N at the Σ7 (0001) twist GB in hcp Ru, 1 solute atom per 1.33 nm² by PBEsol (remark: the same calculation in r2SCAN missed its lab check) => segregation energy at the most stable site, relative to an interstitial site in bulk Ru (negative = favorable segregation) -1.51 eV
N-segregated Ru(0001)/α-quartz SiO2(0001) coincidence interface, O-terminated, Ru-site substitutional solute 1.7 Å off the interface plane, 1 solute per 0.82 nm², 13:4 surface-cell ratio, 13.9° in-plane rotation, SiO2 under -0.9% and -0.9% strain by r2SCAN (remark: not checked against measurements; an idealized interface, with no sites tried inside the SiO2) => segregation energy with respect to the interstitial solute in bulk Ru (negative if bound) -0.78 eV
C at the Ru/TiN coincidence phase boundary, (0001) plane of Ru against the N-terminated (111) plane of TiN, substitution at the most open Ru site, coverage one solute per 1.01 nm², 16 and 13 surface cells matched, relative rotation 13.9°, TiN strained 0.3% and 0.3% by r2SCAN (remark: not checked against measurements; an idealized interface, with no sites tried inside the TiN; the solute relaxes over 1 Å off that site) => segregation energy with respect to the interstitial solute in bulk Ru (negative if bound) 1.84 eV
B at the coincidence interface of Ru(0001) with Ta-terminated WC-type TaN(0001), one solute atom per 1.01 nm², matched at 16:13 surface cells, rotated by 13.9°, TaN strained by 2.2% and 2.2% by PBEsol (remark: not checked against measurements; an idealized interface, with no sites tried inside the TaN) => segregation energy at the most stable site, relative to an interstitial site in bulk Ru (negative = favorable segregation) -1.73 eV